{"compound": "KBaFeWO5F", "space_group": "C2", "method": "r2SCAN+U", "shear elastic modulus [GPa]": 55, "Young modulus [GPa]": 143}
{"compound": "KAl3SnP4", "space_group": "P3m1", "system": "(11-20) surface", "method": "r2SCAN+rVV10", "E_surf [J m⁻²]": 0.90}
{"compound": "triclinic Ge8Se7S", "space_group": "P-1", "system": "wavelength: 670, thickness: 2500, diameter: 30, bias: 5, gap: HSE06, bands: semilocal, hole mobility: 60, shift: -0.2", "method": "HSE06, with r2SCAN's spin-orbit correction and a shift set by hand", "remark": "with an input set by hand", "calculated photodiode band gap [eV]": 1.19}
{"compound": "Si(SeO3)2", "space_group": "P42/m", "method": "HSE06+D3", "calculated energy gap [eV]": 5.44}